the aqueous oxidation of the Si-Si bond of SiH2-SiH2 in the ring SiH2(SiH2)4 (a cluster model of amorphous silicon) by peracetic acid (stepwise oxidation mechanism, 3 additional explicit waters, etchant concentration 1 mol/L) was studied in r2SCAN-D4/SMD//B3LYP-D4 (remark: this method missed its lab check; in ωB97M-V/SMD it lies below a neighboring minimum, so is no barrier from that side), where its Gibbs energy of the first transition state relative to the separated reactants (Si-O forms and 3 H transfers, 25 °C) equals 81.2 kJ/mol.